Relaxed structures from a DFT study of the reaction N-H* + SiH3Me → N-SiH2Me* + H2 (first ligand exchange) on β-Si3N4(0001) with 6.0 NH2 and 6.0 NH per nm²

They can include metastable forms, forms that only their symmetry keeps from distorting, and reference structures, such as a clean host or a free molecule. Many lattices were held, and may come from another functional. Learned potentials proposed many of the starting structures, and made any amorphous part.

A slab (1 C, 49 H, 69 N and 46 Si atoms), relaxed in r2SCAN+rVV10 with the first 60 atoms held:
165
Lattice="13.1581 0 0 -6.5791 11.3953 0 0 0 27.5" pbc="T T F"
H 10.907 0.976 6
H 6.859 1.361 6
H 1.971 1.461 6
H 4.328 4.775 6
H 0.28 5.159 6
H 8.55 5.26 6
H -2.251 8.573 6
H 6.859 8.958 6
H 1.971 9.058 6
H 4.546 1.866 6.36
H -0.657 2.727 6.36
H 9.269 3.005 6.359
H -2.033 5.664 6.36
H 5.922 6.525 6.36
H 2.689 6.803 6.359
H 4.546 9.463 6.36
H -0.657 10.323 6.36
H -3.89 10.602 6.359
N 8.772 0 7.197
Si 10.487 0.212 7.197
Si 7.731 1.379 7.197
Si 1.52 2.207 7.197
N -0.203 2.392 7.197
N 4.609 2.426 7.197
N 8.752 2.779 7.197
N 2.193 3.798 7.197
Si 3.908 4.011 7.197
Si 1.152 5.177 7.197
Si 8.099 6.006 7.197
N -1.97 6.225 7.197
N 6.376 6.191 7.197
N 2.173 6.577 7.197
N -4.386 7.597 7.197
Si -2.672 7.809 7.197
Si 7.731 8.975 7.197
Si 1.52 9.804 7.197
N -0.203 9.989 7.197
N 4.609 10.023 7.197
N -4.406 10.375 7.197
N 4.386 0 8.649
N 10.985 1.02 8.649
N 1.97 1.372 8.649
N 6.783 1.406 8.649
Si 5.059 1.591 8.649
Si -1.152 2.42 8.649
Si 9.251 3.586 8.649
N -2.193 3.799 8.649
N 4.406 4.818 8.649
N 0.203 5.205 8.649
N 8.549 5.171 8.649
Si -1.52 5.389 8.649
Si 5.427 6.218 8.649
Si 2.672 7.384 8.649
N 4.386 7.597 8.649
N -2.173 8.617 8.649
N 1.97 8.969 8.649
N 6.782 9.003 8.649
Si 5.059 9.188 8.649
Si -1.152 10.017 8.649
Si -3.908 11.183 8.649
Si 10.493 0.201 10.102
Si 7.738 1.39 10.103
Si 1.505 2.208 10.101
N -0.219 2.392 10.094
N 4.619 2.413 10.095
N 8.76 2.792 10.094
N 2.193 3.798 10.131
Si 3.914 3.998 10.101
Si 1.159 5.189 10.101
Si 8.086 6.006 10.102
N -1.962 6.212 10.094
N 6.361 6.19 10.094
N 2.182 6.59 10.093
N -4.386 7.597 10.132
Si -2.664 7.797 10.102
Si 7.739 8.987 10.101
Si 1.505 9.804 10.101
N -0.219 9.989 10.093
N 4.618 10.01 10.094
N -4.399 10.389 10.094
N 2.193 11.394 10.135
N 4.385 0.002 11.643
N 10.99 1.002 11.555
N 1.951 1.376 11.555
N 6.797 1.419 11.557
Si 5.078 1.586 11.556
Si -1.164 2.409 11.555
Si 9.245 3.6 11.557
N -2.194 3.798 11.646
N 4.413 4.801 11.555
N 0.215 5.222 11.556
N 8.531 5.174 11.556
Si -1.506 5.386 11.556
Si 5.419 6.206 11.555
Si 2.67 7.4 11.552
N 4.388 7.598 11.648
N -2.167 8.6 11.555
N 1.948 8.969 11.556
N 6.796 9.017 11.556
Si 5.077 9.185 11.554
Si -1.165 10.008 11.553
Si -3.912 11.199 11.555
N -0.155 2.427 12.933
N 4.564 2.451 12.938
N 8.753 2.723 12.938
N 6.423 6.221 12.937
N -2.018 6.251 12.937
N 2.192 6.511 12.937
N -0.159 10.028 12.931
N 4.561 10.052 12.934
N -4.403 10.322 12.937
Si 10.478 0.233 13.022
Si 7.721 1.364 13.026
Si 1.538 2.208 13.018
Si 3.9 4.021 13.015
Si 1.145 5.156 13.016
Si 8.118 6.008 13.019
Si -2.68 7.825 13.019
Si 7.724 8.961 13.018
Si 1.531 9.811 13.016
N 2.196 3.797 13.18
N -4.386 7.598 13.182
N 2.194 11.394 13.194
H 4.149 1.817 13.622
H 9.511 2.675 13.621
H -0.495 3.106 13.616
H -2.441 5.618 13.618
H 2.979 6.41 13.584
H 6.086 6.905 13.616
H 4.187 9.414 13.633
H -3.642 10.273 13.617
H -0.498 10.707 13.614
H 1.837 7.93 14.306
N 10.922 1.147 14.416
N 6.72 1.288 14.426
N 2.097 1.375 14.423
N 4.337 4.932 14.421
N 0.145 5.098 14.423
N 8.679 5.175 14.424
N -2.236 8.729 14.422
N 1.998 8.931 14.42
N 6.72 8.893 14.426
H 1.79 0.42 14.548
H 11.903 1.361 14.53
H 5.32 5.139 14.544
H -0.528 5.842 14.546
H 6.056 2.031 14.586
H 8.374 4.22 14.555
H -1.257 8.945 14.551
H 6.073 9.657 14.573
H 10.518 0.803 15.278
H 7.18 0.989 15.276
H 2.023 1.904 15.283
H 3.922 4.59 15.278
H 0.642 4.899 15.282
H 8.616 5.707 15.282
H -2.664 8.413 15.282
H 7.22 8.671 15.277
Si 2.29 9.478 16.013
H 3.627 10.135 16.135
H 1.303 10.51 16.454
H 2.981 7.276 16.883
H 1.25 7.54 17.145
C 2.232 8.02 17.173
H 2.434 8.32 18.205

A slab (1 C, 49 H, 69 N and 46 Si atoms), relaxed in r2SCAN+rVV10 with the first 60 atoms held:
165
Lattice="13.1581 0 0 -6.5791 11.3953 0 0 0 27.5" pbc="T T F"
H 10.907 0.976 6
H 6.859 1.361 6
H 1.971 1.461 6
H 4.328 4.775 6
H 0.28 5.159 6
H 8.55 5.26 6
H -2.251 8.573 6
H 6.859 8.958 6
H 1.971 9.058 6
H 4.546 1.866 6.36
H -0.657 2.727 6.36
H 9.269 3.005 6.359
H -2.033 5.664 6.36
H 5.922 6.525 6.36
H 2.689 6.803 6.359
H 4.546 9.463 6.36
H -0.657 10.323 6.36
H -3.89 10.602 6.359
N 8.772 0 7.197
Si 10.487 0.212 7.197
Si 7.731 1.379 7.197
Si 1.52 2.207 7.197
N -0.203 2.392 7.197
N 4.609 2.426 7.197
N 8.752 2.779 7.197
N 2.193 3.798 7.197
Si 3.908 4.011 7.197
Si 1.152 5.177 7.197
Si 8.099 6.006 7.197
N -1.97 6.225 7.197
N 6.376 6.191 7.197
N 2.173 6.577 7.197
N -4.386 7.597 7.197
Si -2.672 7.809 7.197
Si 7.731 8.975 7.197
Si 1.52 9.804 7.197
N -0.203 9.989 7.197
N 4.609 10.023 7.197
N -4.406 10.375 7.197
N 4.386 0 8.649
N 10.985 1.02 8.649
N 1.97 1.372 8.649
N 6.783 1.406 8.649
Si 5.059 1.591 8.649
Si -1.152 2.42 8.649
Si 9.251 3.586 8.649
N -2.193 3.799 8.649
N 4.406 4.818 8.649
N 0.203 5.205 8.649
N 8.549 5.171 8.649
Si -1.52 5.389 8.649
Si 5.427 6.218 8.649
Si 2.672 7.384 8.649
N 4.386 7.597 8.649
N -2.173 8.617 8.649
N 1.97 8.969 8.649
N 6.782 9.003 8.649
Si 5.059 9.188 8.649
Si -1.152 10.017 8.649
Si -3.908 11.183 8.649
Si 10.493 0.2 10.102
Si 7.739 1.39 10.102
Si 1.505 2.208 10.101
N -0.219 2.392 10.094
N 4.617 2.413 10.094
N 8.761 2.791 10.094
N 2.193 3.799 10.132
Si 3.914 3.998 10.101
Si 1.159 5.189 10.101
Si 8.086 6.007 10.101
N -1.961 6.212 10.094
N 6.361 6.19 10.093
N 2.182 6.59 10.093
N -4.385 7.597 10.132
Si -2.664 7.798 10.101
Si 7.738 8.987 10.101
Si 1.505 9.803 10.103
N -0.219 9.989 10.093
N 4.617 10.009 10.094
N -4.4 10.39 10.093
N 2.193 11.394 10.133
N 4.384 0.001 11.643
N 10.992 1.001 11.555
N 1.951 1.376 11.555
N 6.795 1.422 11.556
Si 5.075 1.586 11.555
Si -1.163 2.408 11.555
Si 9.247 3.602 11.555
N -2.192 3.799 11.645
N 4.414 4.799 11.555
N 0.217 5.224 11.557
N 8.531 5.174 11.555
Si -1.505 5.386 11.556
Si 5.419 6.205 11.555
Si 2.671 7.399 11.553
N 4.388 7.596 11.646
N -2.166 8.6 11.555
N 1.946 8.968 11.56
N 6.795 9.018 11.555
Si 5.076 9.184 11.555
Si -1.165 10.008 11.553
Si -3.913 11.199 11.555
N -0.156 2.426 12.935
N 4.564 2.447 12.94
N 8.757 2.726 12.937
N 6.423 6.22 12.937
N -2.019 6.251 12.937
N 2.197 6.511 12.94
N -0.16 10.033 12.933
N 4.557 10.049 12.935
N -4.404 10.322 12.937
Si 10.476 0.231 13.02
Si 7.724 1.367 13.019
Si 1.537 2.208 13.018
Si 3.901 4.019 13.017
Si 1.147 5.157 13.017
Si 8.118 6.008 13.018
Si -2.682 7.825 13.017
Si 7.724 8.961 13.018
Si 1.532 9.815 13.019
N 8.772 0.003 13.179
N 2.196 3.797 13.179
N -4.387 7.598 13.18
H 4.14 1.814 13.619
H 9.518 2.673 13.617
H -0.495 3.104 13.618
H -2.442 5.618 13.618
H 2.991 6.398 13.578
H 6.087 6.905 13.616
H 4.167 9.414 13.63
H -3.643 10.272 13.616
H -0.5 10.714 13.614
H 1.885 7.931 14.264
N 10.918 1.138 14.419
N 6.731 1.298 14.433
N 2.1 1.375 14.422
N 4.338 4.933 14.416
N 0.145 5.098 14.422
N 8.681 5.176 14.423
N -2.239 8.731 14.418
N 2.012 8.934 14.422
N 6.719 8.892 14.424
H 1.792 0.419 14.549
H 11.899 1.352 14.541
H 5.317 5.149 14.547
H -0.53 5.842 14.542
H -1.259 8.946 14.542
H 6.06 2.045 14.558
H 8.378 4.22 14.552
H 6.064 9.65 14.564
H 10.501 0.797 15.276
H 7.253 1.126 15.284
H 2.03 1.904 15.282
H 3.904 4.626 15.277
H 0.64 4.904 15.282
H 8.611 5.707 15.282
H -2.661 8.416 15.282
H 7.214 8.673 15.278
Si 2.016 9.417 16.066
H 2.781 10.687 16.216
H -0.249 10.434 16.271
H -0.248 8.75 16.814
C 0.326 9.682 16.821
H 2.719 8.369 16.857
H 0.411 10.013 17.861

A slab (1 C, 49 H, 69 N and 46 Si atoms), relaxed in r2SCAN+rVV10 with the first 60 atoms held:
165
Lattice="13.1581 0 0 -6.5791 11.3953 0 0 0 27.5" pbc="T T F"
H 10.907 0.976 6
H 6.859 1.361 6
H 1.971 1.461 6
H 4.328 4.775 6
H 0.28 5.159 6
H 8.55 5.26 6
H -2.251 8.573 6
H 6.859 8.958 6
H 1.971 9.058 6
H 4.546 1.866 6.36
H -0.657 2.727 6.36
H 9.269 3.005 6.359
H -2.033 5.664 6.36
H 5.922 6.525 6.36
H 2.689 6.803 6.359
H 4.546 9.463 6.36
H -0.657 10.323 6.36
H -3.89 10.602 6.359
N 8.772 0 7.197
Si 10.487 0.212 7.197
Si 7.731 1.379 7.197
Si 1.52 2.207 7.197
N -0.203 2.392 7.197
N 4.609 2.426 7.197
N 8.752 2.779 7.197
N 2.193 3.798 7.197
Si 3.908 4.011 7.197
Si 1.152 5.177 7.197
Si 8.099 6.006 7.197
N -1.97 6.225 7.197
N 6.376 6.191 7.197
N 2.173 6.577 7.197
N -4.386 7.597 7.197
Si -2.672 7.809 7.197
Si 7.731 8.975 7.197
Si 1.52 9.804 7.197
N -0.203 9.989 7.197
N 4.609 10.023 7.197
N -4.406 10.375 7.197
N 4.386 0 8.649
N 10.985 1.02 8.649
N 1.97 1.372 8.649
N 6.783 1.406 8.649
Si 5.059 1.591 8.649
Si -1.152 2.42 8.649
Si 9.251 3.586 8.649
N -2.193 3.799 8.649
N 4.406 4.818 8.649
N 0.203 5.205 8.649
N 8.549 5.171 8.649
Si -1.52 5.389 8.649
Si 5.427 6.218 8.649
Si 2.672 7.384 8.649
N 4.386 7.597 8.649
N -2.173 8.617 8.649
N 1.97 8.969 8.649
N 6.782 9.003 8.649
Si 5.059 9.188 8.649
Si -1.152 10.017 8.649
Si -3.908 11.183 8.649
Si 10.493 0.2 10.102
Si 7.738 1.39 10.102
Si 1.505 2.208 10.101
N -0.219 2.392 10.094
N 4.617 2.413 10.094
N 8.761 2.791 10.094
N 2.193 3.799 10.132
Si 3.914 3.998 10.101
Si 1.159 5.189 10.101
Si 8.086 6.006 10.101
N -1.961 6.212 10.094
N 6.361 6.19 10.093
N 2.182 6.59 10.093
N -4.386 7.597 10.132
Si -2.664 7.797 10.101
Si 7.739 8.987 10.101
Si 1.505 9.803 10.103
N -0.219 9.989 10.093
N 4.617 10.009 10.095
N -4.4 10.39 10.094
N 2.193 11.393 10.133
N 4.384 0.002 11.643
N 10.992 1.001 11.556
N 1.951 1.377 11.555
N 6.795 1.422 11.556
Si 5.076 1.587 11.555
Si -1.163 2.408 11.556
Si 9.247 3.601 11.555
N -2.192 3.799 11.646
N 4.414 4.799 11.555
N 0.217 5.224 11.557
N 8.531 5.174 11.555
Si -1.505 5.386 11.556
Si 5.419 6.205 11.555
Si 2.671 7.399 11.552
N 4.389 7.596 11.646
N -2.167 8.6 11.554
N 1.946 8.968 11.56
N 6.795 9.018 11.555
Si 5.076 9.184 11.555
Si -1.166 10.008 11.553
Si -3.914 11.199 11.555
N -0.156 2.425 12.936
N 4.566 2.448 12.94
N 8.756 2.726 12.937
N 6.423 6.22 12.937
N -2.02 6.251 12.936
N 2.199 6.51 12.939
N -0.161 10.033 12.933
N 4.557 10.048 12.936
N -4.404 10.322 12.937
Si 10.476 0.23 13.021
Si 7.724 1.367 13.019
Si 1.537 2.208 13.019
Si 3.902 4.019 13.017
Si 1.147 5.157 13.017
Si 8.117 6.007 13.017
Si -2.684 7.825 13.016
Si 7.724 8.961 13.017
Si 1.531 9.814 13.02
N 8.771 0.002 13.178
N 2.196 3.797 13.18
N -4.388 7.597 13.179
H 4.141 1.815 13.62
H 9.516 2.673 13.618
H -0.496 3.102 13.621
H -2.443 5.618 13.617
H 2.993 6.394 13.575
H 6.088 6.906 13.614
H 4.165 9.413 13.63
H -3.644 10.273 13.617
H -0.501 10.715 13.612
H 1.89 7.926 14.25
N 10.916 1.135 14.422
N 6.732 1.296 14.434
N 2.101 1.375 14.423
N 4.337 4.936 14.416
N 0.145 5.103 14.422
N 8.681 5.176 14.423
N -2.241 8.732 14.416
N 2.009 8.929 14.421
N 6.721 8.889 14.423
H 11.897 1.347 14.548
H 5.316 5.152 14.545
H -0.53 5.849 14.534
H -1.26 8.943 14.539
H 1.793 0.421 14.552
H 6.062 2.043 14.567
H 8.378 4.22 14.554
H 6.063 9.643 14.567
H 10.495 0.796 15.277
H 7.249 1.107 15.284
H 2.034 1.907 15.281
H 3.905 4.627 15.277
H 0.643 4.924 15.284
H 8.617 5.707 15.281
H -2.661 8.413 15.279
H 7.214 8.663 15.278
Si 1.988 9.393 16.07
H 2.732 10.673 16.242
H -0.297 10.367 16.254
H -0.272 8.678 16.782
C 0.284 9.621 16.806
H 2.692 8.346 16.861
H 0.347 9.945 17.85

A slab (1 C, 49 H, 69 N and 46 Si atoms), relaxed in r2SCAN+rVV10 with the first 60 atoms held:
165
Lattice="13.1581 0 0 -6.5791 11.3953 0 0 0 27.5" pbc="T T F"
H 10.907 0.976 6
H 6.859 1.361 6
H 1.971 1.461 6
H 4.328 4.775 6
H 0.28 5.159 6
H 8.55 5.26 6
H -2.251 8.573 6
H 6.859 8.958 6
H 1.971 9.058 6
H 4.546 1.866 6.36
H -0.657 2.727 6.36
H 9.268 3.005 6.359
H -2.033 5.664 6.36
H 5.922 6.525 6.36
H 2.69 6.803 6.359
H 4.546 9.463 6.36
H -0.657 10.323 6.36
H -3.89 10.602 6.359
N 8.772 0 7.197
Si 10.487 0.212 7.197
Si 7.731 1.378 7.197
Si 1.52 2.207 7.197
N -0.203 2.392 7.197
N 4.609 2.426 7.197
N 8.752 2.779 7.197
N 2.193 3.798 7.197
Si 3.908 4.011 7.197
Si 1.152 5.177 7.197
Si 8.099 6.006 7.197
N -1.97 6.225 7.197
N 6.376 6.19 7.197
N 2.173 6.577 7.197
N -4.386 7.597 7.197
Si -2.672 7.809 7.197
Si 7.731 8.975 7.197
Si 1.52 9.804 7.197
N -0.203 9.989 7.197
N 4.609 10.023 7.197
N -4.406 10.375 7.197
N 4.386 0 8.649
N 10.985 1.02 8.649
N 1.97 1.372 8.649
N 6.782 1.406 8.649
Si 5.059 1.591 8.649
Si -1.152 2.42 8.649
Si 9.251 3.586 8.649
N -2.193 3.798 8.649
N 4.406 4.818 8.649
N 0.203 5.205 8.649
N 8.549 5.171 8.649
Si -1.52 5.39 8.649
Si 5.427 6.218 8.649
Si 2.672 7.384 8.649
N 4.386 7.597 8.649
N -2.173 8.617 8.649
N 1.97 8.969 8.649
N 6.782 9.003 8.649
Si 5.059 9.188 8.649
Si -1.152 10.017 8.649
Si -3.908 11.183 8.649
Si 10.493 0.201 10.102
Si 7.738 1.39 10.103
Si 1.505 2.208 10.102
N -0.219 2.392 10.094
N 4.618 2.413 10.095
N 8.76 2.792 10.094
N 2.193 3.798 10.132
Si 3.914 3.998 10.101
Si 1.159 5.189 10.102
Si 8.086 6.006 10.102
N -1.962 6.212 10.094
N 6.361 6.19 10.094
N 2.182 6.59 10.094
N -4.386 7.597 10.132
Si -2.665 7.798 10.102
Si 7.739 8.987 10.102
Si 1.505 9.804 10.102
N -0.219 9.989 10.093
N 4.617 10.01 10.095
N -4.4 10.39 10.094
N 2.193 11.394 10.135
N 4.384 0.002 11.644
N 10.99 1.002 11.556
N 1.951 1.376 11.555
N 6.797 1.419 11.557
Si 5.078 1.587 11.557
Si -1.164 2.409 11.556
Si 9.245 3.6 11.557
N -2.194 3.799 11.647
N 4.412 4.802 11.555
N 0.215 5.222 11.556
N 8.531 5.174 11.556
Si -1.506 5.386 11.556
Si 5.419 6.206 11.555
Si 2.67 7.4 11.553
N 4.388 7.598 11.648
N -2.168 8.601 11.555
N 1.948 8.97 11.557
N 6.796 9.017 11.556
Si 5.077 9.185 11.554
Si -1.166 10.008 11.553
Si -3.913 11.199 11.556
N -0.156 2.426 12.935
N 4.565 2.451 12.938
N 8.753 2.724 12.938
N 6.423 6.219 12.938
N -2.018 6.251 12.937
N 2.192 6.511 12.937
N -0.16 10.028 12.931
N 4.561 10.053 12.934
N -4.405 10.323 12.938
Si 10.477 0.233 13.023
Si 7.721 1.364 13.026
Si 1.537 2.208 13.018
Si 3.9 4.021 13.015
Si 1.145 5.156 13.016
Si 8.118 6.007 13.019
Si -2.681 7.825 13.019
Si 7.724 8.961 13.019
Si 1.53 9.812 13.016
N 2.195 3.797 13.18
N -4.386 7.598 13.183
N 2.194 11.394 13.193
H 4.15 1.818 13.622
H 9.51 2.676 13.622
H -0.495 3.105 13.618
H -2.44 5.618 13.618
H 2.978 6.411 13.584
H 6.085 6.903 13.617
H 4.193 9.414 13.635
H -3.644 10.274 13.618
H -0.5 10.705 13.615
H 1.831 7.931 14.307
N 10.921 1.145 14.418
N 6.722 1.289 14.427
N 2.098 1.376 14.424
N 4.337 4.932 14.422
N 0.146 5.099 14.423
N 8.679 5.175 14.424
N -2.237 8.728 14.423
N 1.993 8.931 14.421
N 6.719 8.891 14.426
H 11.903 1.356 14.534
H 5.32 5.134 14.549
H -0.526 5.845 14.548
H 1.79 0.422 14.553
H 6.06 2.033 14.591
H 8.374 4.22 14.56
H -1.257 8.939 14.557
H 6.075 9.655 14.58
H 10.514 0.802 15.279
H 7.183 0.988 15.276
H 2.028 1.908 15.282
H 3.918 4.588 15.278
H 0.642 4.898 15.282
H 8.627 5.709 15.282
H -2.67 8.413 15.282
H 7.214 8.655 15.276
Si 2.313 9.471 16.011
H 3.672 10.083 16.126
H 1.365 10.537 16.455
H 2.927 7.244 16.863
H 1.213 7.577 17.162
C 2.215 8.016 17.171
H 2.451 8.303 18.199

A slab (1 C, 49 H, 69 N and 46 Si atoms), relaxed in r2SCAN+rVV10 with the first 60 atoms held:
165
Lattice="13.1581 0 0 -6.5791 11.3953 0 0 0 27.5" pbc="T T F"
H 10.907 0.976 6
H 6.859 1.361 6
H 1.971 1.461 6
H 4.328 4.775 6
H 0.28 5.159 6
H 8.55 5.26 6
H -2.251 8.573 6
H 6.859 8.958 6
H 1.971 9.058 6
H 4.546 1.866 6.36
H -0.657 2.727 6.36
H 9.269 3.005 6.359
H -2.033 5.664 6.36
H 5.922 6.525 6.36
H 2.689 6.803 6.359
H 4.546 9.463 6.36
H -0.657 10.323 6.36
H -3.89 10.602 6.359
N 8.772 0 7.197
Si 10.487 0.212 7.197
Si 7.731 1.379 7.197
Si 1.52 2.207 7.197
N -0.203 2.392 7.197
N 4.609 2.426 7.197
N 8.752 2.779 7.197
N 2.193 3.798 7.197
Si 3.908 4.011 7.197
Si 1.152 5.177 7.197
Si 8.099 6.006 7.197
N -1.97 6.225 7.197
N 6.376 6.191 7.197
N 2.173 6.577 7.197
N -4.386 7.597 7.197
Si -2.672 7.809 7.197
Si 7.731 8.975 7.197
Si 1.52 9.804 7.197
N -0.203 9.989 7.197
N 4.609 10.023 7.197
N -4.406 10.375 7.197
N 4.386 0 8.649
N 10.985 1.02 8.649
N 1.97 1.372 8.649
N 6.783 1.406 8.649
Si 5.059 1.591 8.649
Si -1.152 2.42 8.649
Si 9.251 3.586 8.649
N -2.193 3.799 8.649
N 4.406 4.818 8.649
N 0.203 5.205 8.649
N 8.549 5.171 8.649
Si -1.52 5.389 8.649
Si 5.427 6.218 8.649
Si 2.672 7.384 8.649
N 4.386 7.597 8.649
N -2.173 8.617 8.649
N 1.97 8.969 8.649
N 6.782 9.003 8.649
Si 5.059 9.188 8.649
Si -1.152 10.017 8.649
Si -3.908 11.183 8.649
Si 10.493 0.201 10.102
Si 7.738 1.39 10.102
Si 1.505 2.207 10.101
N -0.219 2.391 10.094
N 4.618 2.413 10.094
N 8.76 2.792 10.094
N 2.193 3.798 10.132
Si 3.914 3.998 10.101
Si 1.159 5.189 10.101
Si 8.086 6.006 10.102
N -1.962 6.212 10.094
N 6.361 6.191 10.093
N 2.182 6.59 10.093
N -4.386 7.597 10.132
Si -2.664 7.797 10.102
Si 7.739 8.988 10.101
Si 1.505 9.804 10.101
N -0.219 9.989 10.093
N 4.618 10.01 10.094
N -4.399 10.39 10.094
N 2.193 11.394 10.134
N 4.384 0.002 11.643
N 10.991 1.001 11.557
N 1.95 1.376 11.555
N 6.797 1.421 11.556
Si 5.078 1.587 11.556
Si -1.164 2.409 11.555
Si 9.246 3.601 11.556
N -2.193 3.798 11.646
N 4.413 4.801 11.554
N 0.216 5.223 11.556
N 8.531 5.174 11.556
Si -1.506 5.386 11.555
Si 5.419 6.206 11.554
Si 2.671 7.4 11.552
N 4.388 7.597 11.647
N -2.167 8.6 11.556
N 1.948 8.969 11.555
N 6.796 9.018 11.556
Si 5.076 9.185 11.554
Si -1.165 10.008 11.553
Si -3.912 11.199 11.555
N -0.155 2.427 12.934
N 4.564 2.451 12.937
N 8.755 2.724 12.937
N -2.02 6.25 12.937
N 6.423 6.221 12.937
N 2.194 6.511 12.937
N -0.16 10.029 12.931
N 4.557 10.05 12.935
N -4.403 10.323 12.938
Si 10.477 0.232 13.023
Si 7.721 1.365 13.025
Si 1.538 2.208 13.018
Si 3.9 4.021 13.015
Si 1.146 5.157 13.016
Si 8.118 6.008 13.019
Si -2.68 7.825 13.02
Si 7.725 8.961 13.018
Si 1.531 9.812 13.014
N 8.772 0 13.193
N 2.196 3.797 13.18
N -4.386 7.598 13.183
H 4.148 1.817 13.621
H 9.512 2.675 13.621
H -0.495 3.105 13.618
H -2.445 5.617 13.616
H 2.981 6.408 13.584
H 6.086 6.905 13.616
H 4.174 9.412 13.629
H -3.642 10.273 13.618
H -0.498 10.709 13.614
H 1.835 7.928 14.29
N 10.924 1.141 14.42
N 6.719 1.292 14.424
N 2.099 1.377 14.424
N 4.338 4.932 14.42
N 0.146 5.102 14.423
N 8.679 5.174 14.423
N -2.236 8.727 14.423
N 2 8.928 14.414
N 6.719 8.895 14.424
H 11.906 1.355 14.531
H 5.321 5.141 14.54
H -0.534 5.842 14.536
H 1.792 0.423 14.554
H 6.055 2.035 14.583
H 8.376 4.218 14.553
H -1.258 8.95 14.553
H 6.07 9.658 14.566
H 10.525 0.79 15.281
H 7.175 0.991 15.274
H 2.031 1.91 15.281
H 3.927 4.586 15.278
H 0.643 4.919 15.285
H 8.619 5.704 15.282
H -2.665 8.413 15.284
H 7.215 8.674 15.278
Si 2.213 9.469 16.022
H 3.53 10.153 16.194
H 1.19 10.477 16.433
H 2.897 7.266 16.897
H 1.152 7.508 17.076
C 2.127 7.997 17.163
H 2.273 8.281 18.208
